Computed values

Q: What does r²SCAN give for NdIrGe in Pnma?
A: The Nd 5d projected DOS at the Fermi level (states/eV per Nd atom) is 0.50, the Ir 5d projected DOS at the Fermi level (states/eV per Ir atom) is 0.51, the Ge 4s projected DOS at the Fermi level (states/eV per Ge atom) is 0.035 and the Ge 4p projected DOS at the Fermi level (states/eV per Ge atom) is 0.47.

Q: What does r2SCAN + SOC give for YVCo2Sb2 in Pmn2_1?
A: The VB spin splitting is 2 meV, the CB spin splitting is 9 meV and the SOC-induced spin-splitting parameter α (conduction band) is 0.15 eV Å.

Q: What does r²SCAN give for Na2Mg(PO4)F in Pbcn?
A: The ⟨q_Bader⟩(Na) is 0.89 e, the ⟨q_Bader⟩(Mg) is 1.78 e, the ⟨q_Bader⟩(P) is 3.88 e, the ⟨q_Bader⟩(O) is -1.63 e and the ⟨q_Bader⟩(F) is -0.90 e.

Task: estimate the r²SCAN result for La2TiS5 in Pnma.
Answer: principal component of the electric field gradient at the lanthanum site -5.03 ×10²¹ V/m², EFG asymmetry (La) 0.86, magnitude of CQ(La) 25.0 MHz, highest pure quadrupole resonance frequency of lanthanum 4.94 MHz, principal component of the electric field gradient at the titanium site 2.98 ×10²¹ V/m² and EFG asymmetry (Ti) 0.66

Q: What does r²SCAN give for Ba3Nb6Si4O26 in P-62m?
A: The density is 4.55 g/cm3.

Q: What does r2SCAN+U give for Co2(AsO4)Cl in P2_1/m?
A: The bulk modulus K is 87 GPa.

Q: What does r²SCAN give for Ca8Pd2Bi in C2/m?
A: The interband ε2 at 0.5 eV is 48, the interband ε2 at 0.75 eV is 43, the interband ε2 at 1 eV is 28, the interband ε2 at 1.25 eV is 24, the interband ε2 at 1.5 eV is 17 and the interband ε2 at 2 eV is 8.3.

Task: estimate the r²SCAN result for NaPb2IrO6 in R3.
Answer: nearest-neighbour bond length d(Ir–O) 1.94 Å, nearest-neighbour bond length d(Na–O) 2.27 Å and nearest-neighbour bond length d(Pb–O) 2.29 Å